DFT results

Crystal  Case  Theory  Remark  Result
F on O's site in amorphous In-Ga-Zn oxide (In:Ga:Zn = 1:3:6)  at an O site originally bonded to Ga at 1.82 Å, Ga at 1.90 Å, Zn at 2.02 Å  HISS  a learned potential made the glass; not checked against measurements; one site in one model; a lower form of another sort isn't counted  transition level below conduction band (+1/-1) -0.24 eV
an adatom of Br on free-standing monolayer h-BN  -  dielectric-dependent range-separated hybrid r2SCAN  the conduction band edge is a weakly bound state; such values missed their lab check  transition level below conduction band (+1/0) 6.97 eV; transition level below conduction band (0/-1) 3.95 eV
oxygen interstitial (O_i) in amorphous In-Ga oxide with In:Ga = 3:1  at a site where it rests at charge 0 as a peroxide ion, with O bonded to Ga at 2.03 Å, Ga at 2.03 Å, In at 2.22 Å, and O bonded to In at 2.25 Å, In at 2.29 Å  r2SCAN  a learned potential made the glass; not checked against measurements, and a related check on crystals missed; the RPA puts such levels lower in energy; one site in one model  transition level below conduction band (0/-2) 0.68 eV
self-trapped holes (a peroxide at charge +2) in amorphous In-Ga oxide (In:Ga = 1:1)  on atoms within a few Å of an O site at the top of the valence band, originally bonded to In at 2.04 Å, In at 2.10 Å, In at 2.11 Å  HSE06 (relaxed in HSE06)  a learned potential made the glass; not checked against measurements, and a related check on crystals missed; one site in one model  transition level below conduction band (+2/0) 1.61 eV; transition level below conduction band (+2/+1) 1.51 eV; transition level below conduction band (+1/0) 1.71 eV; transition level above valence band (+2/0) 1.03 eV; transition level above valence band (+2/+1) 1.13 eV; transition level above valence band (+1/0) 0.93 eV